- Al₆P₄SbAs (Cm): DFT (PBEsol) vt (polycrystal) 3.690 km/s, elastic-constant Debye temperature TD 435.9 K
- AgLaNCl (R3m), +3% biaxial strain in the (0001) plane: DFT (PBEsol) a-axis length 3.944 Å, c lattice constant 18.05 Å, mass density 6.069 g/cm³, ⟨dNN⟩ 2.616 Å, smallest first-neighbour distance of chlorine 3.015 Å, distance from Cl to its farthest first-shell neighbor 3.027 Å
- NaSb (P21/c), +3% uniaxial strain along [100], other dimensions held: DFT (PBE) mh* (harmonic average over directions) 0.608 m_e, strain-induced change in total energy 1.875 meV per atom, σ (uniaxial, tension positive) 0.855 GPa
- HfSiCSn (P3m1): DFT (r2SCAN) Fermi-level density of states 0.557 states/eV per atom